Calculated properties

InGa2N3 in Cmc21, (100) face, 10.0 Å thick film by PW91 -> electron affinity 4.82 eV
NiCu, (001) film, about 8 Å thick ({311} on the underlying cubic axes), with Mn for the outermost Cu by DFT (LDA) -> magnetic moment 0.98 μB per atom
Zr2CN in R-3m, (11-20) face, 8.2 Å thick film by DFT (PBE) -> surface energy 2.92 J/m²
GaAl3PSbAs2 in Pm by DFT (PBEsol) -> electron effective mass 0.10 electron masses
Ga2AlSb3 in P3m1 by DFT (LDA) -> volume 28.1 Å³ per atom
corundum-type In2O3 in R-3c, (0001) surface, 9.7 Å film by HSE06@PBE -> calculated band gap 2.81 eV; vs experiment: bulk In2O3 (corundum type, R-3c): band gap = 3.0 eV (approximate)
stibioclaudetite (SbAsO3) in P21/c by MACE-MPA-0+D3(BJ) (machine-learned potential) -> energy of mixing from As2O3 and Sb2O3 in the P21/c structure -28.19 meV/atom
CoCuAl, (100) film, about 7 Å thick by DFT (PBEsol) (remark: doubtful) -> density of states within about 0.2 eV of the Fermi level 0.993 states/eV per atom
Zr2HfSiO8 in Cmmm, neutral missing Hf atom (VHf), vs. pure elements, 48 atoms/cell by DFT (r2SCAN) -> formation energy 15.72 eV
wurtzite BN, neutral missing N atom (VN), 36-atom supercell, N-rich conditions by r2SCAN+rVV10 (remark: doubtful: it includes the strain energy of another functional's geometry) -> formation energy 8.30 eV
Mg2ZnO3 in P-3m1, (10-10) face, 10.4 Å thick film by hybrid DFT (HSE06) -> electron affinity 3.72 eV
ordered Cd0.5Zn0.5S in P3m1, neutral Zn self-interstitial (Zn_i), vs. pure elements, 36 atoms/cell by DFT (r2SCAN) (remark: doubtful) -> formation energy 2.51 eV